DFT results

We ran HSE06 on HfZrTi2Al3 [Amm2] and found that its calculated bandgap is 0.00 eV.

When the (10-10) surface of Ta4W2Mo3 [P-3m1] (11.7 Å film) is calculated with r2SCAN, the ⟨dNN⟩ is 2.660 Å, the extent of the slab's atomic coordinates along the surface normal is 10.20 Å and the minimum interatomic distance is 2.492 Å.

When the (001) surface of TbZn3 [Pnma] (4.9 Å film) is calculated with PBEsol, the ⟨dNN⟩ is 2.672 Å, the extent of the slab's atomic coordinates along the surface normal is 3.355 Å and the minimum interatomic distance is 2.561 Å.

We ran HSE06 on a Ga2S2Te(010) slab [Cc] (6.9 Å film) and found that its calculated minimum vertical band gap is 1.979 eV.

When Nb_Sc in Sc2MoAl3 [R-3m] (1 in 16) is calculated with r2SCAN, the substitutional energy is 0.65 eV.

We ran PBEsol on a neutral Pt vacancy (site 3 of 4) in Ta2Pt9Ni [P4/mmm] (24-atom cell, from the pure elements) and found that its formation energy is 2.09 eV.

We ran r2SCAN+rVV10 on ordered SnZnTe1.25Se0.75 [Cmm2] and found that its DOS within ~0.4 eV of EF is 0.098 states/eV per atom.

When a freestanding sheet of SnZnSe2 [P6_3mc] (3 layers) is calculated with r2SCAN+D3(BJ) (remark: doubtful), the electron affinity is 6.40 eV.

When a (0001)-oriented slab of Co2Se3 (about 10 Å thick) is calculated with rVV10 (remark: doubtful: the cells may differ in a second way, such as a distortion that only some of them made, so their differences needn't come from the stated change), the work function Φ is 4.93 eV.

We ran r2SCAN+rVV10 on Co4PtNi3 [Pmma] and found that its DOS within ~0.4 eV of EF is 0.811 states/eV per atom, its spin polarisation near the Fermi level is -67.54 % and its highest spin magnetic moment among all atomic sites is 2.061 μB.

When a LaIrO4(001) slab [P2_1/c] (3.7 Å film) is calculated with BLYP, the electron affinity is 3.51 eV.

We ran PBEsol on HfZr2TiS4O4 [C2] (remark: doubtful) and found that its me* is 0.54 m₀.

We ran LDA on Ge_Co[0] in TiIrCoGe [I-4m2] (32-atom cell, from the pure elements) (remark: doubtful: it includes the strain energy of another functional's geometry) and found that its formation energy is 1.76 eV.

We ran PBEsol on Bi substituting for Sn in Zr6IrSn2 [P-62m] (1 in 6) and found that its DOS within ~0.4 eV of EF is 0.973 states/eV per atom.

When Bi_Te in SrLaAgSTe2 [Cmcm] (1 in 12) is calculated with rVV10 (remark: doubtful), the total spin moment ms of the cell is 0.254 μB and the highest spin magnetic moment among all atomic sites is 0.080 μB.

We ran HSE06+D3 on a freestanding sheet of GeSbSe [C2/m] (1 layer) and found that its electron affinity is 4.04 eV.

We ran PET-OMat-S (machine-learned potential) on AlNbC2 [R-3m] and found that its mean atomic volume is 10.7 A^3/atom.

When Sr_Ba in Ba2Ag3GaAl4 [C222] (1 in 6) is calculated with HSE06, the substitutional energy is -0.13 eV.

We ran HSE03 on Ga_V (next to 6 Se) in Hf3V2Se9Te [P3m1] (1 in 6) and found that its total spin moment ms of the cell is 5.059 μB and its highest spin magnetic moment among all atomic sites is 1.776 μB.

When the (001) surface of Mg3Pd3Ga2 [Cmcm] (6.5 Å film) is calculated with HSE06 (remark: doubtful: it includes the strain energy of another functional's geometry), the surface energy per unit area is 0.96 J/m2.

We ran r2SCAN+rVV10 on Vac_S[0] in MnC2N2S2 [P-1] (28-atom cell) and found that its average nearest-neighbor outward relaxation at the defect site is -0.239 Å and its largest displacement of a host atom is 0.606 Å.

We ran r2SCAN on Cd5ZnS2Te4 [P1] and found that its a-axis length is 4.427 Å, its b-axis length is 7.697 Å and its c is 11.62 Å.

When a neutral W-on-Ta antisite (3-fold site) in Ta2NbWC3 [R3m] (28-atom cell) is calculated with r2SCAN, the DOS within ~0.4 eV of EF is 0.360 states/eV per atom.

When a freestanding sheet of MgSnAt4 is calculated with HISS, the electron affinity is 3.39 eV.